Zr2Ni2Ga in Immm | r2SCAN | bare plasma frequency ω_pl 3.87 eV | rms band velocity at the Fermi level 3.63 ×10⁵ m/s | figure of merit ρ_0λ 12.7 ×10⁻¹⁶ Ω m² | ħω_p,min 3.13 eV | largest principal plasma frequency 4.66 eV | resistivity–mean free path product along the best axis 9.58 ×10⁻¹⁶ Ω m²
CuPtPdSb in F-43m | r2SCAN | bare plasma frequency ω_pl 6.32 eV | rms band velocity at the Fermi level 7.90 ×10⁵ m/s | figure of merit ρ_0λ 10.1 ×10⁻¹⁶ Ω m²
AlZnCa4 in P4/mmm | r2SCAN | bare plasma frequency ω_pl 4.03 eV | rms band velocity at the Fermi level 5.04 ×10⁵ m/s | figure of merit ρ_0λ 17.0 ×10⁻¹⁶ Ω m² | ħω_p,min 3.99 eV | largest principal plasma frequency 4.05 eV | resistivity–mean free path product along the best axis 16.8 ×10⁻¹⁶ Ω m²
B2 ZnPd in Pm-3m | r2SCAN | bare plasma frequency ω_pl 7.39 eV | rms band velocity at the Fermi level 8.58 ×10⁵ m/s | figure of merit ρ_0λ 8.28 ×10⁻¹⁶ Ω m²